Relaxed structures from a DFT study of Mn on B's site at the P core of the 30° Shockley partial in BP (F-43m)

They can include metastable forms and reference structures, such as a clean host or a free molecule. Learned potentials proposed many of the starting structures, and made any amorphous part.

The defect in the dipole's cell (B287MnP288, charge -1, net moment 5 μB), relaxed in r2SCAN:
576
Lattice="17.1489 -15.7539 0.7958 16.2748 15.7539 -0.6512 0 0 12.8304" pbc="T T T"
P 10.007 7.539 -0.245
B 11.879 8.189 -0.156
B 22.998 8.182 -0.203
B 13.823 2.945 -0.054
P 13.774 4.909 -0.104
P 19.337 4.908 -0.086
B 15.626 5.559 -0.084
B 21.174 5.569 -0.129
P 15.608 7.522 -0.096
P 21.158 7.521 -0.139
B 17.459 8.169 -0.093
P 17.463 10.128 -0.071
P 11.894 10.165 -0.136
B 13.768 10.806 -0.077
B 19.308 10.771 -0.092
B 12.167 0.315 0.042
P 17.545 2.289 -0.017
B 19.379 2.948 -0.042
P 19.331 12.724 -0.045
P 13.814 12.773 -0.012
B 15.687 13.428 0.013
P 10.391 -0.364 0.098
B 17.624 0.325 0.062
B 10.381 -2.35 0.216
B 21.469 -2.279 0.212
B 8.592 -5.057 0.348
P 8.596 -3.155 0.332
P 23.42 -5.545 0.362
B 25.29 -4.861 0.45
P 25.293 -2.858 0.407
P 6.724 -5.638 0.457
B 4.891 -2.418 0.521
P 4.928 -0.47 0.592
B 27.209 -2.252 0.73
B 3.176 0.305 0.775
P 32.958 -0.338 0.929
B 31.145 0.334 0.972
P 3.386 2.288 0.976
P 27.365 -0.283 1.09
B 5.286 2.956 1.069
P 5.308 4.93 1.107
B 27.601 3.022 1.228
P 27.622 4.962 1.254
B 7.198 5.561 1.262
B 9.074 8.219 1.324
P 7.832 -0.611 1.423
P 9.15 2.243 1.435
P 25.769 2.393 1.41
P 10.969 4.91 1.425
B 23.937 5.605 1.37
P 23.927 7.544 1.374
B 11.005 2.936 1.484
B 22.143 2.966 1.503
P 16.562 4.906 1.53
P 22.108 4.924 1.463
B 12.83 5.565 1.48
B 18.407 5.559 1.519
P 12.817 7.536 1.465
P 18.387 7.518 1.507
B 14.679 8.182 1.504
B 20.233 8.171 1.477
P 14.69 10.149 1.528
P 20.233 10.126 1.494
B 16.55 10.796 1.544
B 20.406 0.333 1.64
P 14.765 2.287 1.577
P 20.318 2.296 1.562
B 16.608 2.943 1.575
P 16.591 12.763 1.604
B 18.449 13.414 1.596
P 13.035 -0.341 1.698
P 18.577 -0.329 1.669
P 24.075 -0.275 1.667
B 9.47 0.285 1.658
B 14.862 0.323 1.674
P 14.969 -13.435 1.757
B 16.827 -12.774 1.754
P 16.871 -10.809 1.81
B 18.732 -10.156 1.832
B 15.038 -7.531 1.841
P 15.023 -5.571 1.827
B 16.867 -4.913 1.82
P 11.291 -2.981 1.831
P 16.824 -2.95 1.771
B 13.116 -2.306 1.777
B 18.667 -2.292 1.771
B 13.188 -10.141 1.853
P 13.193 -8.187 1.867
P 18.748 -8.187 1.851
B 20.609 -7.531 1.893
P 20.602 -5.561 1.873
B 11.323 -4.941 1.874
B 22.463 -4.898 1.931
P 22.431 -2.926 1.864
B 7.681 -2.474 1.909
B 24.283 -2.231 1.922
P 24.357 -8.204 2.032
B 9.502 -7.57 1.96
P 9.495 -5.63 1.958
B 25.762 0.535 1.986
P 26.234 -5.545 2.097
B 5.803 -4.979 2.087
P 5.813 -3.028 2.111
B 28.118 -4.918 2.253
P 28.154 -2.947 2.321
B 30.055 -2.313 2.396
P 2.265 -0.35 2.382
B 0.448 0.325 2.42
Mn 6.087 0.338 2.389
P 30.24 -0.334 2.561
B 28.463 0.337 2.636
P 28.515 2.331 2.776
P 6.272 2.519 2.757
P 8.175 4.924 2.914
B 26.702 5.613 2.879
B 8.189 2.957 2.962
B 24.841 3.113 2.976
P 24.843 5.013 2.969
B 10.03 5.589 2.996
P 10.021 7.563 2.964
B 23.004 8.179 3.005
P 11.961 2.279 3.137
P 23.058 2.333 3.111
P 13.77 4.908 3.105
P 19.341 4.908 3.121
B 15.624 5.559 3.124
B 21.18 5.568 3.078
P 15.608 7.523 3.112
P 21.161 7.523 3.068
B 11.886 8.204 3.054
B 17.46 8.173 3.116
P 17.466 10.134 3.137
P 11.897 10.176 3.075
B 13.769 10.812 3.135
B 19.315 10.782 3.118
B 23.091 0.355 3.217
P 17.551 2.289 3.189
B 13.813 2.942 3.157
B 19.386 2.947 3.165
P 19.343 12.741 3.176
P 13.81 12.778 3.202
B 15.68 13.43 3.227
P 17.732 -13.443 3.346
P 10.24 -0.374 3.347
P 15.811 -0.332 3.283
P 21.304 -0.316 3.279
B 12.073 0.314 3.292
B 17.642 0.326 3.266
B 14.075 -12.763 3.386
B 19.607 -12.784 3.376
P 14.105 -10.802 3.437
P 19.656 -10.814 3.436
B 15.954 -10.149 3.422
P 15.964 -8.186 3.442
B 17.816 -7.531 3.449
P 17.803 -5.567 3.434
B 14.092 -4.92 3.43
P 14.052 -2.959 3.384
P 19.613 -2.947 3.4
B 10.355 -2.331 3.437
B 15.886 -2.296 3.362
B 21.458 -2.278 3.422
B 21.528 -10.16 3.503
P 10.43 -8.205 3.54
P 21.546 -8.185 3.514
B 12.269 -7.538 3.481
P 12.255 -5.584 3.468
B 19.655 -4.91 3.456
B 23.419 -7.533 3.603
P 23.422 -5.546 3.569
B 8.557 -4.965 3.575
P 8.54 -3.003 3.558
P 25.305 -2.871 3.609
P 6.72 -5.626 3.667
B 25.296 -4.867 3.655
B 4.908 -2.371 3.8
B 27.234 -2.264 3.919
B 25.798 0.53 3.872
B 3.147 0.33 4.033
P 4.896 -0.421 4.099
P 27.475 -0.297 4.188
P 32.937 -0.336 4.163
B 31.119 0.333 4.206
P 3.374 2.313 4.184
B 5.257 3.035 4.307
B 27.616 3.027 4.406
P 5.296 4.973 4.354
P 25.794 2.388 4.474
P 27.628 4.964 4.453
B 7.197 5.57 4.473
B 9.074 8.224 4.535
P 9.126 2.252 4.647
P 10.963 4.907 4.634
B 23.936 5.606 4.603
P 23.927 7.545 4.597
B 10.996 2.928 4.7
B 22.139 2.967 4.72
P 16.562 4.906 4.736
P 22.106 4.925 4.678
B 12.827 5.562 4.691
B 18.407 5.559 4.725
P 12.816 7.534 4.672
P 18.387 7.517 4.714
B 14.679 8.18 4.712
B 20.231 8.168 4.685
P 14.69 10.147 4.736
P 20.229 10.121 4.704
P 24.181 -0.269 4.762
P 14.767 2.287 4.781
P 20.315 2.296 4.778
B 16.609 2.943 4.781
B 16.55 10.797 4.752
P 16.587 12.763 4.812
B 18.438 13.425 4.804
P 13.045 -0.341 4.888
P 18.567 -0.329 4.893
B 9.259 0.289 4.949
B 14.868 0.323 4.868
B 20.39 0.332 4.87
P 14.962 -13.435 4.971
B 16.821 -12.773 4.966
P 16.869 -10.808 5.019
B 18.73 -10.153 5.039
B 15.039 -7.53 5.049
P 15.023 -5.571 5.035
B 16.867 -4.914 5.028
P 11.293 -2.981 5.032
P 16.823 -2.951 4.98
B 13.117 -2.306 4.979
B 18.664 -2.293 4.981
B 13.192 -10.14 5.056
P 13.195 -8.187 5.074
P 18.748 -8.185 5.059
B 20.61 -7.527 5.103
P 9.494 -5.626 5.148
P 20.604 -5.557 5.08
B 11.324 -4.941 5.076
B 22.469 -4.893 5.137
P 22.442 -2.918 5.067
B 24.307 -2.224 5.113
P 24.357 -8.198 5.244
B 9.502 -7.568 5.156
B 7.613 -2.426 5.233
P 26.232 -5.541 5.309
B 5.797 -4.996 5.304
P 5.791 -3.056 5.352
B 28.112 -4.912 5.466
P 28.144 -2.936 5.538
B 30.039 -2.307 5.611
P 7.583 -0.528 5.628
P 2.228 -0.337 5.601
B 0.432 0.334 5.642
B 5.866 0.316 5.623
P 30.153 -0.323 5.798
B 28.311 0.36 5.874
P 6.176 2.283 5.882
P 28.469 2.336 5.988
P 8.129 4.88 6.122
B 26.708 5.602 6.083
B 8.12 2.88 6.161
B 24.904 2.959 6.174
P 24.876 4.93 6.17
B 10.006 5.553 6.204
P 10.006 7.542 6.171
B 22.999 8.182 6.213
P 11.973 2.28 6.34
P 23.083 2.313 6.312
P 13.773 4.909 6.312
P 19.337 4.908 6.329
B 15.627 5.561 6.332
B 21.175 5.569 6.287
P 15.609 7.525 6.32
P 21.158 7.521 6.276
B 11.878 8.191 6.261
B 17.463 8.175 6.324
P 17.467 10.138 6.346
P 11.893 10.166 6.281
B 13.767 10.807 6.34
B 19.317 10.789 6.326
B 23.226 0.359 6.397
P 17.546 2.288 6.397
B 13.82 2.944 6.364
B 19.379 2.948 6.373
P 13.81 12.773 6.405
P 19.338 12.754 6.381
B 15.68 13.43 6.432
P 10.322 -0.365 6.532
P 15.795 -0.333 6.492
P 21.378 -0.318 6.467
B 12.122 0.314 6.474
B 17.623 0.325 6.476
P 17.728 -13.435 6.557
B 14.052 -12.769 6.598
B 19.603 -12.769 6.584
P 14.096 -10.806 6.645
P 19.652 -10.801 6.648
B 15.949 -10.151 6.631
P 15.963 -8.187 6.649
P 17.805 -5.566 6.641
B 14.089 -4.92 6.637
P 14.047 -2.959 6.591
P 19.619 -2.943 6.606
B 10.364 -2.344 6.637
B 15.881 -2.297 6.57
B 21.47 -2.279 6.627
B 21.519 -10.128 6.727
P 10.426 -8.205 6.745
P 21.541 -8.167 6.734
B 12.267 -7.541 6.688
B 17.816 -7.531 6.657
P 12.252 -5.586 6.675
B 19.658 -4.908 6.664
B 23.418 -7.527 6.815
P 23.42 -5.541 6.78
B 8.58 -5.028 6.777
P 8.574 -3.112 6.763
P 25.293 -2.857 6.824
P 6.723 -5.638 6.875
B 25.29 -4.859 6.867
B 4.903 -2.349 6.992
B 27.209 -2.252 7.145
P 4.95 -0.351 7.176
B 3.16 0.333 7.224
P 32.936 -0.335 7.36
B 31.13 0.336 7.398
P 3.36 2.312 7.391
P 27.363 -0.283 7.505
B 5.262 2.96 7.477
P 5.303 4.933 7.536
B 27.601 3.02 7.642
P 27.623 4.96 7.668
B 7.189 5.556 7.681
B 9.07 8.215 7.742
P 9.142 2.24 7.845
P 25.769 2.393 7.825
P 10.963 4.902 7.84
B 23.939 5.601 7.783
P 23.929 7.538 7.786
B 11.002 2.929 7.902
B 22.143 2.965 7.917
P 16.562 4.905 7.945
P 22.108 4.922 7.877
B 12.826 5.561 7.897
B 18.407 5.559 7.934
P 12.814 7.533 7.88
P 18.388 7.518 7.922
B 14.678 8.181 7.92
B 20.233 8.169 7.892
P 14.688 10.149 7.944
P 20.232 10.124 7.909
P 7.663 -0.545 8.007
P 14.766 2.287 7.991
P 20.319 2.296 7.977
B 16.608 2.943 7.99
B 16.55 10.799 7.96
P 16.586 12.766 8.021
B 18.442 13.423 8.013
P 13.03 -0.343 8.108
P 18.579 -0.329 8.082
P 24.074 -0.274 8.082
B 9.38 0.287 8.11
B 14.86 0.323 8.084
B 20.408 0.333 8.054
P 14.964 -13.433 8.175
B 16.82 -12.769 8.173
P 16.867 -10.805 8.228
P 15.024 -5.572 8.241
B 16.868 -4.914 8.234
P 11.29 -2.983 8.243
P 16.826 -2.951 8.185
B 13.115 -2.308 8.189
B 18.667 -2.292 8.185
B 13.189 -10.142 8.267
B 18.727 -10.149 8.251
P 13.194 -8.189 8.281
P 18.746 -8.182 8.27
B 15.038 -7.531 8.256
B 20.605 -7.52 8.318
P 20.599 -5.555 8.294
B 11.324 -4.943 8.287
B 22.462 -4.896 8.349
P 22.431 -2.925 8.28
B 24.283 -2.23 8.338
B 9.503 -7.572 8.37
P 9.496 -5.631 8.37
B 7.649 -2.445 8.361
B 25.761 0.535 8.402
P 24.354 -8.206 8.451
P 26.232 -5.548 8.514
B 5.802 -4.992 8.502
P 5.811 -3.048 8.535
B 28.115 -4.92 8.669
P 28.151 -2.948 8.737
B 6.022 0.291 8.716
B 30.05 -2.314 8.813
P 2.255 -0.342 8.806
B 0.437 0.331 8.845
P 30.228 -0.334 8.981
B 28.455 0.337 9.055
P 6.212 2.257 9.067
P 28.512 2.331 9.193
P 8.133 4.87 9.326
B 26.703 5.61 9.291
B 8.134 2.865 9.362
B 24.841 3.112 9.391
P 24.843 5.011 9.383
B 10.007 5.549 9.41
P 10.006 7.539 9.379
B 23.007 8.167 9.415
P 11.964 2.275 9.55
P 23.057 2.333 9.526
P 13.77 4.906 9.519
P 19.342 4.906 9.536
B 15.625 5.559 9.539
B 21.181 5.565 9.492
P 15.608 7.524 9.527
P 21.161 7.518 9.482
B 11.877 8.19 9.47
B 17.463 8.175 9.53
P 11.89 10.167 9.49
B 19.323 10.789 9.531
B 23.09 0.355 9.632
P 17.553 2.288 9.603
B 13.816 2.941 9.571
B 19.387 2.946 9.579
P 17.47 10.138 9.551
B 13.764 10.807 9.55
P 13.805 12.775 9.617
P 19.356 12.754 9.583
B 15.675 13.429 9.641
P 15.816 -0.332 9.692
P 21.304 -0.315 9.694
B 12.08 0.311 9.698
B 17.645 0.325 9.677
P 17.725 -13.438 9.765
B 14.072 -12.761 9.804
B 19.6 -12.776 9.797
B 15.951 -10.147 9.84
B 14.094 -4.921 9.843
P 14.055 -2.961 9.796
P 19.612 -2.944 9.816
B 10.357 -2.337 9.848
B 15.888 -2.297 9.775
B 21.458 -2.277 9.838
P 10.249 -0.377 9.758
P 14.103 -10.801 9.853
P 19.651 -10.81 9.856
B 21.526 -10.163 9.923
P 15.962 -8.185 9.858
P 21.545 -8.186 9.934
B 12.27 -7.541 9.894
B 17.814 -7.529 9.867
P 12.258 -5.587 9.881
P 17.802 -5.566 9.85
B 19.653 -4.905 9.874
P 10.433 -8.21 9.951
B 23.417 -7.535 10.021
P 23.421 -5.547 9.986
B 8.563 -4.982 9.984
P 8.548 -3.025 9.974
P 25.304 -2.872 10.025
P 6.725 -5.643 10.076
B 25.294 -4.868 10.071
B 4.939 -2.362 10.183
B 27.232 -2.265 10.336
P 5.083 -0.38 10.3
B 25.795 0.531 10.29
B 3.244 0.315 10.395
P 27.471 -0.297 10.606
P 32.927 -0.336 10.576
B 31.111 0.334 10.621
P 3.38 2.298 10.59
B 5.279 2.935 10.677
P 5.312 4.915 10.738
B 27.615 3.027 10.822
P 25.793 2.388 10.891
P 27.627 4.965 10.869
B 7.193 5.549 10.885
B 9.069 8.214 10.95
P 10.96 4.895 11.048
B 23.937 5.604 11.018
P 23.928 7.542 11.012
P 9.125 2.225 11.061
B 10.995 2.92 11.11
B 22.138 2.967 11.136
P 22.106 4.924 11.094
B 12.824 5.557 11.104
B 18.407 5.557 11.139
P 12.814 7.529 11.087
P 18.386 7.515 11.128
B 14.677 8.178 11.126
B 20.231 8.163 11.097
P 14.69 10.145 11.149
P 20.229 10.114 11.115
P 24.178 -0.268 11.178
P 14.771 2.287 11.194
P 20.315 2.296 11.194
B 16.611 2.943 11.194
P 16.563 4.905 11.15
B 16.551 10.795 11.165
P 16.59 12.761 11.221
B 18.446 13.418 11.211
P 13.066 -0.342 11.291
P 18.567 -0.328 11.308
B 14.882 0.323 11.274
B 20.39 0.333 11.286
P 14.961 -13.434 11.388
B 16.821 -12.771 11.384
P 16.867 -10.807 11.436
B 16.866 -4.913 11.444
P 11.302 -2.987 11.443
P 16.823 -2.95 11.395
B 13.124 -2.308 11.39
B 18.663 -2.291 11.397
B 9.311 0.27 11.36
B 18.73 -10.153 11.459
B 13.191 -10.139 11.473
P 13.194 -8.186 11.49
P 18.747 -8.184 11.476
B 15.038 -7.53 11.465
B 20.609 -7.525 11.518
P 15.022 -5.57 11.451
P 20.603 -5.555 11.496
B 11.329 -4.947 11.488
P 22.441 -2.917 11.483
B 24.305 -2.223 11.528
B 9.506 -7.579 11.565
P 9.502 -5.644 11.555
B 22.468 -4.892 11.553
B 7.636 -2.472 11.634
P 24.354 -8.211 11.657
P 26.23 -5.547 11.724
B 5.801 -5.013 11.702
P 5.804 -3.083 11.739
B 28.11 -4.916 11.881
B 5.933 0.273 11.936
P 28.143 -2.939 11.953
B 30.038 -2.309 12.027
P 7.657 -0.575 12.008
P 2.271 -0.346 11.981
B 0.46 0.329 12.022
P 30.152 -0.324 12.213
B 28.31 0.36 12.29
P 6.198 2.241 12.297
P 28.469 2.337 12.404
P 8.131 4.869 12.535
B 26.708 5.602 12.5
B 8.129 2.865 12.577
B 24.903 2.96 12.591
P 24.875 4.931 12.587
B 10.007 5.549 12.617
P 23.083 2.314 12.728
B 23.225 0.359 12.814
P 11.979 2.279 12.753
P 15.796 -0.333 12.908
P 21.376 -0.317 12.883
P 17.739 -13.441 12.966
B 14.052 -12.769 13.014
B 19.618 -12.785 13.003
B 15.949 -10.151 13.048
P 14.048 -2.958 13.007
P 19.618 -2.943 13.021
B 15.882 -2.297 12.986
P 14.096 -10.805 13.062
P 19.659 -10.815 13.059
B 21.529 -10.156 13.12
P 15.962 -8.187 13.066
P 21.546 -8.184 13.134
B 12.267 -7.541 13.104
B 17.816 -7.531 13.073
P 12.252 -5.585 13.092
P 17.804 -5.566 13.057
B 14.089 -4.92 13.053
B 19.658 -4.908 13.079
P 10.426 -8.205 13.162
B 23.418 -7.533 13.226
